{"formula": "Ba3Mg4Sn4", "sg": "Immm", "xc": "r2SCAN", "enthalpy of formation [eV/atom]": -0.62}
{"formula": "RuPt3", "sg": "P4/mmm", "xc": "r2SCAN", "enthalpy of formation [eV/atom]": -0.02}
{"formula": "KGdS4", "sg": "P4/nbm", "xc": "r2SCAN", "enthalpy of formation [eV/atom]": -1.42}
{"formula": "Ho2Ir2Zn", "sg": "Immm", "xc": "r2SCAN", "enthalpy of formation [eV/atom]": -0.90}
{"formula": "LiGdCl4", "sg": "I41/a", "xc": "r²SCAN+rVV10", "enthalpy of formation [eV/atom]": -2.49}
{"formula": "Sn2Te3", "sg": "P-3m1", "xc": "optB86b-vdW", "enthalpy of formation [eV/atom]": -0.21}
{"formula": "KGd2CuSe4", "sg": "Cmcm", "xc": "r2SCAN", "enthalpy of formation [eV/atom]": -1.74}
{"formula": "CaCo2F6", "sg": "P-31m", "xc": "r²SCAN+U", "enthalpy of formation [eV/atom]": -2.97}
{"formula": "Sc6NpO12", "sg": "R-3", "xc": "r2SCAN", "enthalpy of formation [eV/atom]": -3.69}
{"formula": "MgGeSi", "sg": "Cmcm", "xc": "r2SCAN", "enthalpy of formation [eV/atom]": 0.15}
{"formula": "ZnInGaSe4", "sg": "I-4", "xc": "r²SCANh", "enthalpy of formation [eV/atom]": -0.81}
{"formula": "NbCuSi2", "sg": "P4/nmm", "xc": "r2SCAN", "enthalpy of formation [eV/atom]": -0.45}
{"formula": "TlSn2Se3", "sg": "P-3m1", "xc": "r²SCAN+rVV10", "enthalpy of formation [eV/atom]": -0.45}
{"formula": "K2SnSe3", "sg": "P-1", "xc": "r2SCAN", "enthalpy of formation [eV/atom]": -1.05}
{"formula": "LaMg2Bi2", "sg": "P-3m1", "xc": "r2SCAN", "enthalpy of formation [eV/atom]": -0.65}
{"formula": "Dy4MgS7", "sg": "Cm", "xc": "r²SCAN+rVV10", "enthalpy of formation [eV/atom]": -2.29}
{"formula": "CuHgS2", "sg": "I-42d", "xc": "HSE06", "enthalpy of formation [eV/atom]": -0.12}
{"formula": "cubic perovskite strontium chromite", "sg": "Pm-3m", "xc": "r2SCAN", "enthalpy of formation [eV/atom]": -2.68}
{"formula": "ZrPt", "sg": "Cmcm", "xc": "r2SCAN", "enthalpy of formation [eV/atom]": -1.21, "experimental value": "formation enthalpy = -190 kJ/mol"}
{"formula": "Sr3Ge2O7", "sg": "P21/c", "xc": "r²SCANh", "enthalpy of formation [eV/atom]": -2.66}
{"formula": "BaMg2Cu", "sg": "Cmcm", "xc": "r2SCAN", "enthalpy of formation [eV/atom]": -0.07}
{"formula": "Cu2SiSe2S", "sg": "Cmc21", "xc": "HSE06", "enthalpy of formation [eV/atom]": -0.46}
{"formula": "iron(III) sulfate (Fe2(SO4)3)", "sg": "P21/c", "xc": "HSE06", "enthalpy of formation [eV/atom]": -1.51, "experimental value": "formation enthalpy = -2585.2 kJ/mol (monoclinic, 298.15 K, acid solution calorimetry)"}
{"formula": "CaHgIn2", "sg": "I4/mmm", "xc": "r2SCAN", "enthalpy of formation [eV/atom]": -0.41}